Computed values

According to GLLB-SC, Al$_{3}$PAs$_{2}$ in P3m1 (+1.5% shear deformation between [11$\bar{2}$0] and [0001]) has a harmonic average of the effective mass of holes over crystal directions of 0.315 m0.

According to r²SCAN, sodium bismuth sulfide in I4$_{1}$/amd (under biaxial strain of +1% in the (001) plane) has a harmonic average of the effective mass of holes over crystal directions of 0.163 m0, an E(ε) − E(0) of 2.235 meV atom⁻¹ and an average in-plane stress (tensile positive) of 1.544 GPa.